DFT results

## clean TiN(100) slab, C atom (bonded to 3 H and C; 4.3 Å above the adsorbate-free surface's top heavy atom) of intact adsorbed tBuCOOH, coverage = 0.86/nm2
RPBE ΔSCF on r2SCAN+rVV10 geometries results
remark: its lab check passed, but had no case like this; at best metastable, as a reacted form is lower; the hole is probably overscreened in this small cell; a charge-transfer final state, so the main line may lie higher
C 1s binding energy (referenced to the Fermi level, calibrated to one measured line): 285.96 eV

## [Al(OH)₂(H₂O)₃]+ in water, trigonal bipyramid, spin singlet
ωB97M-V/SMD//B3LYP-D4 with no outer waters results
energy of the highest occupied molecular orbital: -10.996 eV
orbital energy of the possibly diffuse LUMO: 0.371 eV
ΔE_solv (continuum model): -383.9 kJ/mol
magnitude of the dipole moment with the center of mass as origin: 8.69 D

## bare Cr2O3(01-12), reaction Cr* + NbF5(g) → [1 Nb in Cr's place, with 2 F adsorbed]* + CrF3(g) at a top Cr atom (originally bonded to 5 O), 1.32 nm² cell
rev-vdW-DF2//r2SCAN+rVV10 results
remark: not checked against measurements
reaction energy of the conversion: 0.32 eV

## O/Ru(101̄0) with 6.5 O atoms nm⁻² adsorbed on the originally clean surface, removal of one surface atom as Ru(g), surface area of 0.92 nm² per cell
rev-vdW-DF2//r2SCAN+rVV10 results
remark: not checked against measurements; an upper bound; r2SCAN+rVV10's magnetism here may be an artefact
minimum removal energy over the sites sampled, any ligands coming from the surface: 8.36 eV

## ditantalum nitride [P3̄1m], cobalt diffusing interstitially
RPBE on r2SCAN geometries results
remark: not checked against measurements
migration barrier within the (001) plane: 1.86 eV
activation energy for migration in three dimensions: 2.48 eV
dissolution energy of Co at the rate-limiting saddle point (reference: bulk cobalt): 5.39 eV

## gallium phosphide, (N_P–Hᵢ) defect complex, lowest-energy configuration for each charge state
DD-r2SCAN results
remark: not checked against measurements
defect relaxation volume in charge state +1 at E_F = E_VBM: -4.8 Å^3
relaxation volume for q = +1, E_F at the CBM: -7.7 Å^3
rate of change of the formation energy with equibiaxial tensile strain in (001), charge +1, Fermi level at the top of the valence band: 31 meV/%
lowest slope of formation energy vs. tensile strain among defect orientations, uniaxial stress along [110], charge +1, Fermi level at the valence band maximum: -22 meV/%
strain coefficient of the formation energy (tension positive) for uniaxial loading along [110] with free lateral relaxation, most positive over orientations, charge +1, Fermi level at E_V: 53 meV/%

## H2O adsorbed on amorphous SiO2 with 4.1 Si-CH3 per nm², coverage 0.69 per nm², intact
RPBE-D3//r2SCAN+rVV10 results
remark: not checked against measurements; one small patch, and a learned potential made the glass
E_slab+ads − E_slab − E_ads,free: -0.37 eV

## Σ15 (5-12)[11-2] symmetric tilt grain boundary in bcc Mo
RPBE results
remark: not checked against measurements
work of separation, W_sep: 3.89 J/m2

## amorphous InGaZnO4 (cooled at 270 K/ps), Zn atom (neighbours O at 1.90, 2.03 and 2.09 Å; H at 1.60 Å; nearest metal Zn at 2.60 Å; 1.6 Å from the defect) at an O vacancy holding one H (charge -1; as H on metal; the missing O was bonded to 1 In, 1 Ga and 2 Zn; nearest metals Zn at 1.8 Å, In at 2.0 Å, Ga at 2.2 Å, Zn at 2.3 Å and In at 3.4 Å)
LAK on r2SCAN geometries results
remark: such values missed their lab check; a learned potential made the glass; it may ionize in a larger cell; metals trap two of the electrons, and in HSE06 such forms are almost never as stable as charge +1; includes a lasting rearrangement of the glass; the sign means little, as η is near 1
⁶⁷Zn quadrupole coupling constant (C_Q): -34.6 MHz
electric-field-gradient (EFG) asymmetry η: 0.94

## amorphous Si₃N₄ with 4.3×10¹⁴ cm⁻² NH₂ and 4.3×10¹⁴ cm⁻² NH, Mo(C6H6)2 adsorbed, A = 1.16 nm² per cell
rev-vdW-DF2//r2SCAN+rVV10 results
remark: not checked against measurements; a structure isn't fully relaxed; one patch of a glass that a learned potential made; the slab has a lower form
non-dissociative adsorption energy (negative if bound): -0.71 eV

## amorphous In-Ga-Zn-O (In:Ga:Zn = 2:3:1), O atom (bonded to 1 In and 2 Ga; 3.88 Å from the defect) at interstitial H (charge -1; as H on metal; nearest metals In at 1.8 Å, In at 2.1 Å, Ga at 2.9 Å, In at 3.0 Å and Ga at 3.4 Å)
LAK on r2SCAN geometries results
remark: such values missed their lab check; a learned potential made the glass; usually not the lowest form at this charge
¹⁷O quadrupolar coupling constant C_Q: 5.48 MHz

## arsenic triselenide [C2/m], Mg_As, 4i Wyckoff site, 6 Se neighbours, mean distance 2.68 Å
r2SCAN+rVV10 with HSE06 band edges results
remark: this method missed its lab check
highest stable charge state: 0.00 e
lower end of the stable charge-state range: -1 e

## (CH₃)₃CN-covered W(110), in-plane cell area 1.78 nm²
rev-vdW-DF2 results
work function Φ at 3.9 nm⁻²: 3.20 eV
average net Bader charge on each adsorbate at 3.9 nm^-2: -1.00 e

## pristine Rh(111), surface Rh atom (bonded to 9 Rh, and to O of the adsorbate; 0.1 Å above the adsorbate-free surface's top heavy atom; one of 2 alike) beside intact adsorbed hexafluoroacetylacetone (enol), coverage = 1.01/nm2
RPBE ΔSCF on r2SCAN+rVV10 geometries results
remark: its lab check passed, but had no case like this
Rh 3d5/2 binding energy (referenced to the Fermi level, calibrated to one measured line): 306.82 eV
ΔE_B(Rh 3d5/2) relative to the substrate line: -0.40 eV

## gas-phase dissociation 4-MeC6H4NH2 → C7H7 (SMILES Cc1cc[c]cc1) + NH2, parent molecule: 4-methylaniline
r2SCAN-D4//ωB97X-D3(BJ) results
remark: not checked against measurements
bond dissociation energy D_0: 4.18 eV

## SnO₂ etching by aqueous HF₂⁻ plus NH₄⁺ (cluster Sn(OH)₃-OSn(OH)₃, Sn-O bond broken), 3 additional explicit water molecules, 1 M preassociated etchant, incoming ligand binds to the metal first
ωB97M-V/C-PCM//B3LYP-D4 results
remark: this method missed its lab check; the metal has fewer neighbors than in many solids, so may react far more easily than its film; the metal may hold too few waters; ωB97M-V's barriers on metals are below measured ones; forms with a further bridge, which can be much lower, were left out
activation free energy at 25 °C (largest rise from the reactants or any earlier minimum): 56.4 kJ/mol
log10 of the Eyring rate constant per bond (s⁻¹) at 25 °C and 1 M preassociated etchant: 2.9

## the stacking fault on (1 1 0) with displacement vector 1/4[1 -1 1] in C11b MoSi2
LAK + Landauer transport results
remark: the same calculation in r2SCAN missed its lab check on pure metals' clean boundaries; sensitive to the cell, as the crystal has few channels
area-normalized resistance: 54.7 fΩ m²
average reflection probability R: 85.2 %
areal Landauer conductance: 0.01556 ×10¹⁵ S/m²

## gaseous SiF(OMe)⁻, doublet, anion of: fluoro(methoxo)silicon
ωB97X-D3(BJ) results
remark: the ion is at best metastable
Si–F distance: 1.698 Å
Si–O distance: 1.724 Å
∠F–Si–O: 98 degrees

## loss of OH from RhF₂(OH) to give RhF₂ in the gas phase
ωB97M-V//ωB97X-D3(BJ) results
remark: not checked against measurements
bond dissociation energy D_0: 1.82 eV

## Si-O bond-breaking step in wet etching of a silylated oxide or low-k film by aqueous H₂F₃⁻ (cluster model Si(CH₃)₃-OSi(OH)₃), 3 additional explicit water molecules, 1 M etchant, associative pathway, not the lowest path found
ωB97M-V/SMD//B3LYP-D4 results
remark: this method missed its lab check
activation free energy at 25 °C (largest rise from the reactants or any earlier minimum): 86.7 kJ/mol

## gas-phase reaction [MoBr5]2 → 2 MoBr5
ωB97M(2)//PBE0-D3(BJ) results
remark: not checked against measurements; a ground state's spin is unsure
enthalpy of dissociation at 298 K: 63.6 kJ/mol

## one Pd atom on free-standing monolayer 1H-WSe2 with one Se vacancy in the upper face
HSE06+rVV10 on r2SCAN+rVV10 geometries results
remark: not checked against measurements
activation energy for passing through the sheet from above, starting from the landing site: 5.52 eV
energy barrier for penetration through the sheet from below, measured from the landing site: 3.06 eV

## thermal ALD of TiAl on Al-terminated γ-TiAl(110) from TiCl4, then AlI3, then H2, doses: 10 Pa for 2 s then 100 Pa for 10 s then 100 Pa for 10 s, with 5 s purges
a mean-field microkinetic model on r2SCAN+rVV10//rev-vdW-DF2 (worse than guessing on published processes) results
remark: this model missed its lab check; saturation is unsure, as dense layers rebuild the surface; the slab's lower magnetic state isn't used; etching; that may be false, as this functional puts deposition too far uphill; the amount may depend on the film's assumed reach
net Al growth per cycle at 300 °C: -7.5 atoms/nm²
net Ti growth per cycle at 300 °C: -7.5 atoms/nm²
net Al growth per cycle at 400 °C: -7.5 atoms/nm²
net Ti growth per cycle at 400 °C: -7.5 atoms/nm²

## bare Si(100) in the p(2×2) buckled-dimer reconstruction, O atom (in OH; bonded to H, and to Si of the surface; one of 2 alike) of reacted H2O2 (split into 2 × OH (on Si)), coverage = 0.85/nm2
r2SCAN ΔSCF on r2SCAN+rVV10 geometries results
remark: other products may be lower
O 1s XPS binding energy referred to the vacuum level of the surface before adsorption and calibrated to a single measured peak: 537.07 eV

## amorphous In-Ga-Zn-O (In:Ga:Zn = 1:3:2), O atom (bonded to 2 In, 1 Ga and 1 Zn; 3.76 Å from the defect) at interstitial H (charge -1; as a hydroxyl; nearest metals Ga at 2.4 Å, In at 2.7 Å, In at 2.8 Å, Ga at 3.1 Å and Zn at 3.4 Å)
DFT (r2SCAN) results
remark: not checked against measurements; a learned potential made the glass; metals trap two of the electrons, and in HSE06 such forms are almost never as stable as charge +1; without the cell's charged background, about 0.2 eV higher per unit of positive charge; with the core hole its sign may differ
initial-state O 1s binding energy relative to the average for oxygen in the defect-free film: -0.37 eV
change in the atom's initial-state O 1s binding energy on introducing the defect: -0.47 eV

## dissociation of adsorbed Al(CH₃)₂Cl₂ into Al(CH₃)₂Cl* and Cl* on Al-terminated RuAl(100)
rev-vdW-DF2 results
remark: this method missed its lab check
activation barrier relative to the adsorbed reactant: 0.04 eV

## aluminum nitride, Sn_Al, lowest-energy configuration for each charge state
hybrid DFT (HSE06) results
remark: not checked against measurements
change in defect formation energy at -1.5% volumetric strain under hydrostatic deformation, charge state +1, Fermi level at the VBM: 154 meV
change in defect formation energy at +1.5% volumetric strain under hydrostatic deformation, charge state +1, Fermi level at the VBM: -147 meV
formation enthalpy change of the defect in charge state +1 with -2% equibiaxial strain in the (001) plane, Fermi energy at the valence-band edge: 114 meV
formation enthalpy change of the defect in charge state +1 with +2% equibiaxial strain in the (001) plane, Fermi energy at the valence-band edge: -90 meV
strain-induced shift in formation energy for charge state q = +1 with E_F at the valence band maximum, uniaxial stress along [100], ε = -1%: 14 meV
strain-induced shift in formation energy for charge state q = +1 with E_F at the valence band maximum, uniaxial stress along [100], ε = +1%: -16 meV

## F-terminated amorphous Al₂O₃ (7.2 F nm⁻²), O atom (bonded to H and C, and to Al of the surface) of intact adsorbed EtOH, coverage = 0.90/nm2
r2SCAN+rVV10 results
remark: one small patch, and a learned potential made the glass; the surface is metastable, as it has a lower form
bond length d(O-H): 0.96 Å
bond length d(O-C): 1.48 Å
length of the O-Al bond to the substrate: 1.91 Å
vertical offset Δz from the highest non-H atom of the pre-adsorption surface: 0.1 Å

## surface reaction SiICH₃_ads → CH₃_ads + SiI_ads on C54 TiSi₂(111), Si termination
harmonic transition-state theory on r2SCAN+rVV10//rev-vdW-DF2 results
remark: the same calculation in rev-vdW-DF2 missed its lab check on barriers
log10 k_fwd (s⁻¹) at 200 °C: -1.5
log10 k_fwd (s⁻¹) at 300 °C: 1.1
log10 k_fwd (s⁻¹) at 400 °C: 2.9
log₁₀(k_−1/s⁻¹), reverse step, per site with θ = 1 for each reacting adsorbate, T = 300 °C: 4.9

## tBuOH adsorbed on bare NiSi(010), in the setting Pnma, whose b is the shortest axis, intact molecule, surface coverage 0.89 nm^-2
rev-vdW-DF2 results
remark: the thin slab distorts; the surface is metastable, as it has a lower form
shortest bond from adsorbate O to surface Si: 1.86 Å

## single Sb_Al defect in the first atomic layer of IrAl(110) (Al/Ir termination)
rev-vdW-DF2 results
remark: this method missed its lab check on pure metals
ΔE_sub (Sb from SbH₃(g) − 3/2 H₂(g), Al to Al(s)): -1.19 eV
energy change on moving the impurity to this site from an equivalent site 4.4 Å below the surface: -3.51 eV

## gas-phase dissociative electron attachment e⁻ + MoCp(CO)2 → MoCp(CO)⁻ + CO
r2SCAN-D4//ωB97X-D3(BJ) results
remark: not checked against measurements; a ground state's spin is unsure
minimum energy thermochemically required for the reaction at 0 K: 1.47 eV